DFT results

PBE0-D3(BJ)//ωB97X-D3(BJ) gives gaseous TaCl3I (name: trichloroiodotantalum) (remark: not checked against measurements; probably a little low, as the bonds to iodine come out too short) a vertical EA of 1.74 eV and a vertical photodetachment energy of the anion of 2.30 eV. CCSD(T)//ωB97X-D3(BJ) predicts that gaseous SnBrI3 (name: bromotriiodotin) (remark: not checked against measurements; probably a little low, as the bonds to iodine come out too short) has a vertical EA of 1.68 eV and a vertical photodetachment energy of the anion of 3.02 eV. PBE0-D3(BJ)//ωB97X-D3(BJ) predicts that gaseous SnI4 (name: tin tetraiodide) (remark: not checked against measurements; probably a little low, as the bonds to iodine come out too short) has a vertical EA of 1.88 eV and a vertical photodetachment energy of the anion of 2.99 eV. r²SCAN-D4//ωB97X-D3(BJ) predicts that gaseous ZnFI (name: fluoroiodozinc) (remark: not checked against measurements; probably a little low, as the bonds to iodine come out too short) has a vertical EA of 0.46 eV and a vertical photodetachment energy of the anion of 2.37 eV.